CsZr₆GaSi₉Te₂ [P-4m2]; r2SCAN+rVV10; net magnetic moment μ 0.00 μB/atom
Fe3Rh2Al [Cmmm]; r²SCAN; net magnetic moment μ 1.63 μB/atom
Nb₅Si₃ [I4/mcm]; r²SCAN; net magnetic moment μ 0.00 μB/atom
Ti₃Os₄Si [Im-3m]; r²SCAN; net magnetic moment μ 0.00 μB/atom
AlSn₃I₅Cl₄ [P-3]; r²SCAN; net magnetic moment μ 0.00 μB/atom
Zr₂SiTeSe [P4/nmm]; r²SCAN; net magnetic moment μ 0.00 μB/atom
Bi₆Cu₂ThO₈I₂Cl₆ [I4/mmm]; HSE06+D3; net magnetic moment μ 0.00 μB/atom
Ta3WCo8BeGa3 [Pm-3m]; r²SCAN; net magnetic moment μ 0.50 μB/atom
CuNbF₈ [C2/m]; r2SCAN+rVV10; net magnetic moment μ 0.00 μB/atom
Al₂Nb₃SeI₁₃ [P1]; r2SCAN+rVV10; net magnetic moment μ 0.00 μB/atom
monazite LaPO₄; r²SCAN; net magnetic moment μ 0.00 μB/atom
Ba₆V₃SbO₁₆ [R3m]; r²SCAN; net magnetic moment μ 0.00 μB/atom